First-principles data

## Nb4GaS8 in F-43m
BEEF-vdW results
Nb spin moment: 0.00 μB

## Mn2Nb in P63/mmc
DFT-LDA results
Nb spin moment: 0.00 μB
Mn spin moment: 0.00 μB

## C14 Laves phase Fe2Nb
r2SCAN+D4 results
Nb spin moment: 0.28 μB
Fe spin moment: 2.59 μB

## A15 AuNb3
OFR2 results
Nb spin moment: 0.00 μB

## Cr3Si-type AlNb3
GGA-PBE results
Nb spin moment: 0.00 μB

## cubic Laves phase Co2Nb
BLYP results
Nb spin moment: 0.03 μB
Co spin moment: 0.20 μB

## NbCo3 in P63mc
GGA-PBE results
Nb spin moment: 0.26 μB
Co spin moment: 1.43 μB

## half-Heusler FeNbSb
PBE+U results
Nb spin moment: 0.00 μB
Fe spin moment: 0.00 μB

## C15 Cr2Nb
r2SCAN0 results
Nb spin moment: 1.62 μB
Cr spin moment: 2.84 μB